Simulation summary

Formula  Case  Functional  net spin within the atom's Voronoi cell [electrons]  d-orbital spin population in the atom's PAW sphere [electrons]
monoclinic HfO₂  Nb–Sn complex (Nb_Hf–Sn_Hf), charge -2, spin 1/2, about C1 symmetry, nucleus: Hf with 7 O at 2.04 to 2.25 Å, 3.54 Å from the atom with the most spin  DFT-HSE06  0.002  0.001